First-principles data

We ran HSE06 on AsAuO4 [C2/c] and found that its mh* (harmonic average over directions) is 2.137 m_e. We ran HSE06+D3 on BrH8IN2 [P4mm] and found that its Voigt–Reuss–Hill shear modulus is 7.43 GPa, its isotropic Young's modulus in the Voigt–Reuss–Hill (VRH) scheme is 18.39 GPa, its formation energy referenced to the P4/nmm phases of H4NI and H4NBr is 4.115 meV per atom and its polycrystalline Poisson's ratio ν (Hill average) is 0.237. We ran PBEsol on the Ba5GaMg4 (110) surface [P4/mmm] (8.8 Å slab) and found that its surface energy per unit area is 0.48 J m-2. When the CoPd (11-20) surface [P-6m2] (4.0 Å slab) is calculated with PBEsol+DMFT, the calculated E_gap is 0.00 eV. In the lab, bulk Pd0.5Co0.5 (alloy) shows a band gap of 0 eV (metallic, no gap).